First-principles data

CoCu3 (space group Fm-3m); EAM (force field); lowest optical phonon at the zone centre (negative if imaginary): 185.1 cm⁻¹